Formula, Space group, Case, Method, Remark, Result
LiTiPt2, P4/mmm, -, DFT-PBEsol, -, calculated E_g 0.00 eV
Ge4 Mn1 Se5, "I4, #79", -, DFT-PBEsol, not the ground state, C44 19.59 GPa; maximum atom-resolved spin moment 4.279 μ_B; Voigt-Reuss-Hill Poisson ratio ν_VRH 0.234; aggregate compressional wave velocity V_P 4.239 km s⁻¹; polycrystalline transverse sound velocity 2.498 km s⁻¹; θ_D from elastic constants 298.5 K
C16H12N2O8PtS4, "P-1, #2", pressurized to 2 GPa, r2SCAN+D3(BJ), -, calculated minimum direct band gap 1.311 eV
Ti1 W4, "I4/m, #87", -, DFT-r2SCAN, -, electronic DOS in a window of about ±0.2 eV centered on the Fermi energy 0.556 states/eV per atom
Ge3 Y1, "Cmcm, #63", "(100) biaxial strain, ε = +1%", DFT-PBEsol, -, calculated E_g 0.00 eV
Br2 Cu1 Fe1 I2, "P1, #1", "(010) biaxial strain, ε = -1%", PBEsol+SOC, -, maximum atom-resolved spin moment 3.498 μ_B; largest magnitude of the atomic orbital moment μ_L 0.090 μ_B
Pb2Hg2S3Te, R3m, -, DFT-PBEsol, -, cell volume per atom 31.4 Å^3/atom
Ta1 W3, "Immm, #71", "(100) biaxial strain, ε = +1.5%", PET-OMAD-S (machine-learned potential), -, strain energy 8.801 meV per atom; mean in-plane stress (negative in compression) 5.819 GPa